With PBE0-D3(BJ), we obtain for the gas-phase reaction AlH2(CH2CHCH2) → AlH + CH3CHCH2 (remark: the same calculation in ωB97M-V missed its lab check on main-group barriers; the saddle lies below the separated products) an enthalpy of activation at 298 K for a single step of 111.6 kJ mol⁻¹ and a transition-state entropy relative to reactants at 298 K and 1 bar, one step of -8 J/(mol K). With ωB97M-V without VV10//ωB97X-D3(BJ), we obtain for gaseous TeO2 (name: tellurium dioxide) (remark: not checked against measurements) a mean static electronic polarizability volume α′ of 6.09 Å³. With optB88-vdW//rev-vdW-DF2, we obtain for HI adsorbed on Si-terminated TiSi(210) (axes b < c < a) (remark: the same calculation in rev-vdW-DF2 missed its lab check) an adsorption energy E_ads (negative = bound) of -0.70 eV. With transition-state theory on rev-vdW-DF2//r2SCAN+rVV10 (no better than guessing on published processes), we obtain for the initial uptake of bis(ethylcyclopentadienyl)ruthenium after the inhibitor 3-hexyne (100 Pa; a layer with a one-molecule gap in each cell wherever it stays) on bare Ru(0001) versus amorphous HfO2 with 6.7 OH per nm² (precursor at 10 Pa) (remark: this method missed its lab check on sticking probabilities; first steps on ideal surfaces, not a film's selectivity; one patch of a glass that a learned potential made; this approach missed its lab check on selectivity; uptake on Ru(0001) is rough) a log10(R_Ru(0001)/R_HfO2) for uptake at 150 °C of 9.7, a log10(R_Ru(0001)/R_HfO2) for uptake at 250 °C of 7.4 and a log10(R_Ru(0001)/R_HfO2) for uptake at 350 °C of 6.2. With HSE06, we obtain for ruthenium diffusing interstitially in HfO2 (hafnium oxide) (space group Pca2_1) (path: the lowest for long-range travel along one line, charge +2) (remark: a rival form or path lies close; a doubtful electronic state; not checked against measurements) a pressure derivative of the migration barrier, dE_m/dP of 3.1 Å³, a dE_m/dε for in-plane biaxial strain, (001) plane (ε > 0 in tension) of -12 meV/% and a strain derivative of the migration barrier for uniaxial stress along [100] (tensile strain positive) of 40 meV/%. Calculations on the gas-phase reaction VCl4 + NH3 → VCl3(NH2) + HCl with PBE0-D3(BJ) yield an absolute value of the TS imaginary frequency of 801 cm-1, a RTS(N-H) for bond breaking of 1.327 angstrom, a RTS(V-Cl) for bond breaking of 3.052 angstrom, an internuclear distance of the partially formed Cl-H bond in the activated complex of 1.501 angstrom and an internuclear distance of the partially formed V-N bond in the activated complex of 1.916 angstrom. Calculations on SiHOH* → SiOH* + H* on the Si-terminated tetragonal MoSi2(112) surface with optB88-vdW//rev-vdW-DF2 (remark: not checked against measurements; the surface itself rearranges) yield a reaction energy relative to isolated adsorbed species, without coadsorbate interactions of -0.06 eV. With rev-vdW-DF2 on r2SCAN+rVV10 geometries, we obtain for one N2 molecule in amorphous C96H54 (a-C:H, [H] = 36 at.%) (at one cell's lowest site, centred 2.69 Å from the nearest atom of the undisturbed glass, closest contact N to H 2.62 Å) (remark: not checked against measurements; the glass is a bond-switching model; for the intact gas, which may also react with the glass) a solution energy (relative to the free gas, negative if bound) of -0.29 eV. Calculations on ethanoic acid adsorbed on the clean (10-10) face of GaN (coverage 1.01 per nm², intact) with ωB97M-V//r2SCAN+rVV10 (remark: not checked against measurements; at best metastable, as a reacted form is lower in r2SCAN+rVV10) yield an adsorption energy (negative if bound) of -1.72 eV. With HSE06, we obtain for tetragonal P42/nmc HfO2 with Y substituting 6.25% of the cation sites and charge-compensating vacancies on 1.56% of the O sites (stress-free, one quasi-random Hf30Y2O63 cell) (remark: not checked against measurements; the tetragonal cell is distorted, and is tetragonal only on average) a shortest edge length of the pseudo-cubic unit cell of 5.080 angstrom, an intermediate axis length of the pseudocubic unit cell of 5.101 angstrom and a longest pseudocubic lattice parameter of 5.179 angstrom. With transition-state theory with Eckart tunneling on ωB97M-V//ωB97X-D3(BJ), we obtain for the gas-phase reaction SiCl3(CH2CH2CH3) + SiF(OSiH3)3 → SiFCl2(CH2CH2CH3) + SiCl(OSiH3)3 (second reactant: a molecular model of a fluoride; surface modeled: silica) (remark: not checked against measurements) a log10 rate constant (cm3 molecule-1 s-1, 100 °C, high-P limit) of -39.3, a log10 rate constant (cm3 molecule-1 s-1, 200 °C, high-P limit) of -34.5, a log10 rate constant (cm3 molecule-1 s-1, 300 °C, high-P limit) of -31.4 and a log10 rate constant (cm3 molecule-1 s-1, 400 °C, high-P limit) of -29.1. Calculations on a pseudomorphic Co overlayer on Ir(111) (2 monolayers) with r2SCAN+rVV10 yield a work function of 4.39 eV, a minimum interatomic distance between the first monolayer and substrate Ir of 2.60 angstrom, a first-layer Bader charge per atom of 0.23 e, a magnitude of the Hirshfeld spin population N↑ − N↓ per atom in the top layer of 1.96 μ_B and a surface d-band center vs. EF, top layer of -1.78 eV. Calculations on a Si atom (in C3H9Si; bonded to 3 C, and to 3 Co of the surface) of reacted SiHMe3 (split into C3H9Si (on Co) and H (on Co)) on Co(0001) (clean surface) (coverage 1.19 per nm²) with r2SCAN on r2SCAN+rVV10 geometries (remark: other products may be lower) yield a Bader charge on Si in the ground state of 2.00 e, a QTAIM charge of Si in the presence of the core hole, including the hole's charge of 1.10 e and an adsorbate's uptake of Bader electrons in response to core ionisation (overstates the charge transfer) of 0.84. With HSE06 at r2SCAN's lattice, we obtain for oxygen incorporated on the carbon sublattice next to sulfur incorporated on the carbon sublattice in 4H-silicon carbide (4H polytype, charge +2, C1 symmetry, local vibrational mode: the only one, in a phonon gap) (remark: its lab check passed, but had no case like this) a harmonic frequency ω of 661 cm-1. With rev-vdW-DF2, we obtain for an ordered monolayer of the carboxylic acid C7H6O2 (R-COOH → RCOO* + ½ H2, R = phenyl) on unmodified copper (100) (5.26 molecules per nm², 2 per cell) (remark: this kind of calculation missed its lab check; such tilts were far too large) an average angle between the molecular tails and the surface normal of 11.5 °. With rev-vdW-DF2, we obtain for a 4-atom Mo cluster on α-cristobalite SiO2(101) with 4.9 Si-CH3 per nm² (lowest form found, unreacted with the surface) (remark: the same calculation in r2SCAN+rVV10 missed its lab check; a cluster changed between flat and heaped in this method) an energy per atom relative to the bulk metal of 3.59 eV and an Eb = (E_slab + n E_atom − E_cluster/slab)/n of 3.17 eV. Calculations on the dissociation of adsorbed O2 into 2 O adatoms on Ru(0001) at a Cp coverage of 1.3 nm⁻² (1.59 nm² cell) with harmonic transition-state theory on RPBE//rev-vdW-DF2 (remark: any barrier to entering the layer is left out) yield a base-10 logarithm of the reaction probability per incident gas molecule at 300 °C, if not blocked by the layer of 0.0. With r2SCAN+rVV10, we obtain for one Au adatom on free-standing graphene containing a V3 triple vacancy (remark: this method missed its lab check) a binding energy at the global-minimum site with respect to the free atom, positive if bound of 5.12 eV, an energy of the Au atom at its global minimum site, bulk Au as reference of -1.31 eV and a lowest-energy-site energy with respect to an adatom on the pristine monolayer of -4.62 eV. With scalar-relativistic r2SCAN, we obtain for a single gas-phase pair of neutral Ge and Sr atoms (lowest electronic state found, head-on collision, by centre-of-mass energy) (remark: not checked against measurements) a r_min at 1 eV of 2.138 angstrom, a r_min at 3 eV of 1.961 angstrom, a r_min at 10 eV of 1.672 angstrom, a r_min at 30 eV of 1.397 angstrom, a r_min at 100 eV of 1.096 angstrom and a r_min at 300 eV of 0.837 angstrom. With r2SCAN, we obtain for aluminum incorporated on the zinc sublattice next to a zinc vacancy in wurtzite zinc oxide (space group P6_3mc) (charge -1) (remark: such values missed their lab check) an O 1s EB(defective) − EB(pristine) in the initial-state picture for an atom 1.2 Å from the defect centre of -1.08 eV, an initial-state chemical shift of the O 1s binding energy with respect to the defect-free host, averaged over 2 atoms located 2.4 Å from the center of the defect of 0.03 eV, an O 1s EB(defective) − EB(pristine) in the initial-state picture for an atom 2.7 Å from the defect centre of -1.53 eV, an O 1s EB(defective) − EB(pristine) in the initial-state picture for an atom 2.8 Å from the defect centre of -1.48 eV, an O 1s EB(defective) − EB(pristine) in the initial-state picture for an atom 3.3 Å from the defect centre of 0.03 eV and an O 1s EB(defective) − EB(pristine) in the initial-state picture for an atom 3.6 Å from the defect centre of -1.56 eV. Calculations on one W atom on free-standing monolayer 1H-WS2 with a vacancy of one W and all its six S neighbours with RPBE on r2SCAN+rVV10 geometries (remark: not checked against measurements; the empty opening is metastable; assumes that the spin changes freely; leaving the opening costs more) yield a trans-sheet penetration energy barrier measured from the as-landed position of 0.43 eV. Calculations on a nitrogen vacancy in wurtzite aluminum nitride (space group P6_3mc) (net spin 1 μB at charge 0 and 0 μB at charge -1) with HISS + one-dimensional multiphonon theory with HSE06 coupling (remark: the spin is unsure; such values missed their lab check badly, and real capture can be far faster) yield an electron trapping cross-section at 300 K, direct multiphonon mechanism, trap charge 0 before capture of 2.3e-16 cm². With LAK on r2SCAN geometries, we obtain for an O atom (bonded to 3 In; 1.69 Å from the defect) at interstitial H (charge +1; as a hydroxyl; nearest metals In at 2.5 Å, In at 2.5 Å, In at 3.0 Å, In at 3.0 Å and In at 3.0 Å) in amorphous multicomponent oxide with In, Ga and Zn cations in a mole ratio of 5:1:3 (remark: such values missed their lab check; a learned potential made the glass) a ¹⁷O quadrupolar coupling constant C_Q of 2.73 MHz. Calculations on carbon incorporated on the nitrogen sublattice in orthorhombic tantalum(V) nitride (on the 4c site with 4 Ta neighbours at a mean 2.14 Å, with chemical potentials relative to the elements of 0 eV for C and -1.02 eV for N) with r2SCAN with HSE06 band edges (remark: a lower state may be missing; not checked against measurements) yield a defect formation energy at the valence band maximum (q = -1) of 3.19 eV. Calculations on Nb_W–H_ad complex in free-standing monolayer 2H-WSe2 with HSE06 (remark: the same atoms are lower as another defect; a charge is only barely stable; such values missed their lab check) yield an ε(-/0) − Ev of 2.03 eV, an Ec − ε(-/0) of 0.05 eV and a CTL (0/-1) w.r.t. vacuum of -3.45 eV. Calculations on a scandium vacancy next to the hydrogen interstitial in cubic scandium oxide (space group Ia-3) (charge -2, on the Sc site with 6 O at 2.08 to 2.16 Å) with r2SCAN (remark: such values missed their lab check, which had only other elements) yield a Sc 2p EB(defective) − EB(pristine) in the initial-state picture for an atom 3.0 Å from the defect centre of -0.45 eV, a Sc 2p EB(defective) − EB(pristine) in the initial-state picture for an atom 3.2 Å from the defect centre of -0.30 eV, an initial-state Sc 2p core-level binding-energy shift relative to the perfect crystal (single atom 3.3 Å from the defect center, lower value of the 2 inequivalent sites at that distance) of -0.63 eV, an initial-state Sc 2p core-level binding energy shift relative to the pristine crystal for an atom 3.3 Å from the defect center (higher value of 2 inequivalent site types at that distance) of -0.25 eV, an initial-state Sc 2p core-level binding-energy shift relative to the perfect crystal (single atom 3.5 Å from the defect center, lower value of the 2 inequivalent sites at that distance) of -0.80 eV and an initial-state Sc 2p core-level binding energy shift relative to the pristine crystal for an atom 3.5 Å from the defect center (higher value of 2 inequivalent site types at that distance) of -0.67 eV. With r2SCAN+rVV10, we obtain for the clean RuAl(110) surface after uptake of 1.0 H atoms/nm² (1.00 nm² cell) (remark: from a provisional projection; r2SCAN+rVV10's magnetism here may be an artefact) an average Ru-Al back-bond ICOHP before surface modification (bonds that stay intact, surface Ru that receives 1 added H) of -1.94 eV and a mean ICOHP per intact Ru–Al back bond in the modified surface, surface Ru carrying 1 added H of -1.84 eV. With r2SCAN+rVV10 on rescaled r2SCAN geometries, we obtain for vacancy-trapped oxygen in Zr (zirconium) (space group P6_3/mmc) (vacancies in equilibrium, under 1 bar of O2, if no compound forms) (remark: not checked against measurements; a site further from the vacancy may bind it more; beyond the dilute limit, so only a formal value) a log10 of the oxygen solubility (atoms per host atom) at 100 °C of 46.7, a log10 of the oxygen solubility (atoms per host atom) at 400 °C of 24.2 and a log10 of the oxygen solubility (atoms per host atom) at 800 °C of 13.9. With r2SCAN+rVV10, we obtain for Au single atom on defective free-standing 1H-MoTe2 monolayer with one missing Mo atom (where it lands) an electrons lost by Au according to Bader charge analysis of -0.25 e, a Hirshfeld magnetic moment of Au of 0.03 μ_B, a N↑ − N↓ of 3 μ_B and a d_min(Au–Te) of 2.58 angstrom. Calculations on fluorine substituting for oxygen in amorphous indium zinc oxide with In:Zn = 2:1 (at an O site originally bonded to In at 2.09 Å, In at 2.22 Å, In at 2.25 Å, Zn at 2.47 Å) with HSE06 (relaxed in HSE06) (remark: a learned potential made the glass; not checked against measurements; one site in one model; includes a lasting rearrangement of the glass) yield a reaction energy ΔE for V_O (charge 0) + ½F2 → filled site (charge +1) with EF at the conduction band minimum (negative if favourable) of -4.31 eV and a reaction energy ΔE for V_O (charge +2) + ½F2 → filled site (charge +1) with EF at the conduction band minimum (negative if favourable) of -2.91 eV. With ωB97M-V/C-PCM//B3LYP-D4, we obtain for cleavage by F⁻ in water of the Si–N bond of a corner SiF-NH unit in the silicon nitride cage cluster Si4(NH)6 with its remaining corners capped by H (3 further explicit waters, etchant at 1 mol/L, associative path) (remark: this method missed its lab check) a free energy of the pre-reaction complex with respect to the isolated reactants at 25 °C of 33.3 kJ mol⁻¹, a ΔG of TS1 for Si-F bond formation at 25 °C with respect to the separate reactants of 61.8 kJ mol⁻¹, a ΔG of the first intermediate (adduct) vs. separated reactants at 25 °C of 26.0 kJ mol⁻¹, a relative Gibbs energy of TS2 (hydrogen transfer, 25 °C, separated reactants as zero) of 51.6 kJ mol⁻¹, a G(INT2, adduct) − G(separated reactants) at 25 °C of 37.7 kJ mol⁻¹ and a relative free energy of the product complex (PC) at 25 °C, with the sum of the isolated reactants set to zero of -64.0 kJ mol⁻¹. With a collision-limit estimate on PBE0-D3(BJ), we obtain for the gas-phase reaction Se(vinyl)Cl → SeCl + vinyl (remark: not checked against measurements) an upper limit of log10 k∞ (k∞ in s⁻¹) at 200 °C of -14.5, an upper limit of log10 k∞ (k∞ in s⁻¹) at 300 °C of -8.8 and an upper limit of log10 k∞ (k∞ in s⁻¹) at 400 °C of -4.8.